YGeS (space group P4/nmm, No. 129) by DFT-PBEsol (remark: without LO-TO splitting) → highest phonon wavenumber at q = 0 (without LO–TO splitting) 291 cm⁻¹
Ti2NbMo3 (space group Amm2, No. 38) by DFT-PBEsol (remark: without LO-TO splitting) → highest phonon wavenumber at q = 0 (without LO–TO splitting) 281 cm⁻¹
BeZn3S2Se2 (space group R3m, No. 160) by SevenNet-0 (machine-learned potential) (remark: without LO-TO splitting) → highest phonon wavenumber at q = 0 (without LO–TO splitting) 554 cm⁻¹
BaMg2S3 (space group Immm, No. 71) by MACE-MPA-0 (machine-learned potential) (remark: without LO-TO splitting) → highest phonon wavenumber at q = 0 (without LO–TO splitting) 297 cm⁻¹
ordered Sr1.5Ca0.5Zn (space group P4/mmm, No. 123) by PET-OMat-S (machine-learned potential) (remark: without LO-TO splitting) → highest phonon wavenumber at q = 0 (without LO–TO splitting) 126 cm⁻¹
In6P5As (space group C2, No. 5) by SevenNet-l3i5 (machine-learned potential) (remark: without LO-TO splitting) → highest phonon wavenumber at q = 0 (without LO–TO splitting) 326 cm⁻¹
Ca2Ir2In (space group P4/mbm, No. 127) by DFT-PBEsol (remark: without LO-TO splitting) → highest phonon wavenumber at q = 0 (without LO–TO splitting) 259 cm⁻¹
SrNbIr (space group P4/nmm, No. 129) by PET-OMat-S (machine-learned potential) (remark: without LO-TO splitting) → highest phonon wavenumber at q = 0 (without LO–TO splitting) 242 cm⁻¹
ordered Cd0.2Zn0.8Se0.2Te0.8 (space group R3m, No. 160) by DFT-PBEsol (remark: without LO-TO splitting) → highest phonon wavenumber at q = 0 (without LO–TO splitting) 219 cm⁻¹
Nb5Te (space group Cmmm) by PET-OMat-S (machine-learned potential) (remark: without LO-TO splitting) → highest phonon wavenumber at q = 0 (without LO–TO splitting) 223 cm⁻¹
ZrAuIn (space group P6_3/mmc, No. 194) by DFT-PBEsol (remark: without LO-TO splitting) → highest phonon wavenumber at q = 0 (without LO–TO splitting) 178 cm⁻¹
Sc4AgCu (space group P4/mmm, No. 123) by DFT-PBEsol (remark: without LO-TO splitting) → highest phonon wavenumber at q = 0 (without LO–TO splitting) 195 cm⁻¹
Mg8Pt2Bi3 (space group Cmmm, No. 65) by DFT-PBEsol (remark: without LO-TO splitting) → highest phonon wavenumber at q = 0 (without LO–TO splitting) 292 cm⁻¹
CaPd2InGa (space group P4/nmm, No. 129) by DFT-PBEsol (remark: without LO-TO splitting) → highest phonon wavenumber at q = 0 (without LO–TO splitting) 233 cm⁻¹
Ti2WCo3Ge3 (space group Amm2, No. 38) by DFT-PBEsol (remark: without LO-TO splitting) → highest phonon wavenumber at q = 0 (without LO–TO splitting) 317 cm⁻¹
SrYAuSe3 (space group P2_1/m, No. 11) by DFT-PBEsol (remark: without LO-TO splitting) → highest phonon wavenumber at q = 0 (without LO–TO splitting) 203 cm⁻¹
Mg2Al2S3Te2 (space group P-3m1, No. 164) by PET-MAD-S 1.6+D3(BJ) (machine-learned potential) (remark: without LO-TO splitting) → highest phonon wavenumber at q = 0 (without LO–TO splitting) 576 cm⁻¹
MgSc5Ir4 (space group P4/mmm, No. 123) by DFT-PBEsol (remark: without LO-TO splitting) → highest phonon wavenumber at q = 0 (without LO–TO splitting) 345 cm⁻¹
PbZnTe2 (space group P3m1) by rVV10 (remark: without LO-TO splitting) → highest phonon wavenumber at q = 0 (without LO–TO splitting) 194 cm⁻¹
CaPd2PAs (space group I4mm, No. 107) by PET-OMat-S (machine-learned potential) (remark: without LO-TO splitting) → highest phonon wavenumber at q = 0 (without LO–TO splitting) 327 cm⁻¹
Mg2YPd4Al (space group R-3m, No. 166) by DFT-PBEsol (remark: without LO-TO splitting) → highest phonon wavenumber at q = 0 (without LO–TO splitting) 321 cm⁻¹
Sc2InN (space group Cmcm, No. 63) by PET-OMAD-S (machine-learned potential) (remark: without LO-TO splitting) → highest phonon wavenumber at q = 0 (without LO–TO splitting) 479 cm⁻¹
Gd3CuO6 (space group P-1, No. 2) by DFT-PBEsol (remark: without LO-TO splitting) → highest phonon wavenumber at q = 0 (without LO–TO splitting) 625 cm⁻¹
ZrGe3 (space group Cmcm, No. 63) by PET-OMat-S (machine-learned potential) (remark: without LO-TO splitting) → highest phonon wavenumber at q = 0 (without LO–TO splitting) 255 cm⁻¹
Ti2Co2Al (space group P4/mbm, No. 127) by MACE-MPA-0 (machine-learned potential) (remark: without LO-TO splitting) → highest phonon wavenumber at q = 0 (without LO–TO splitting) 274 cm⁻¹
SrCo4Ge6 (space group I-42m, No. 121) by DFT-PBEsol (remark: without LO-TO splitting) → highest phonon wavenumber at q = 0 (without LO–TO splitting) 342 cm⁻¹
Ti3MoRh2 (space group P4/mmm) by DFT-PBEsol (remark: without LO-TO splitting) → highest phonon wavenumber at q = 0 (without LO–TO splitting) 306 cm⁻¹
Fe5CoPt4 (space group Pmmm, No. 47) by DFT-PBEsol (remark: without LO-TO splitting) → highest phonon wavenumber at q = 0 (without LO–TO splitting) 254 cm⁻¹
Ca2Pd3Sb (space group P6_3/mmc, No. 194) by DFT-PBEsol (remark: without LO-TO splitting) → highest phonon wavenumber at q = 0 (without LO–TO splitting) 223 cm⁻¹
Ti2Se3 (space group R-3c) by MACE-MPA-0 (machine-learned potential) (remark: without LO-TO splitting) → highest phonon wavenumber at q = 0 (without LO–TO splitting) 201 cm⁻¹
K2CuIrH6 (space group P-3m1) by DFT (LDA) (remark: without LO-TO splitting) → highest phonon wavenumber at q = 0 (without LO–TO splitting) 1961 cm⁻¹
CoCu8 (space group I4/mmm, No. 139) by DFT-PBEsol (remark: without LO-TO splitting) → highest phonon wavenumber at q = 0 (without LO–TO splitting) 243 cm⁻¹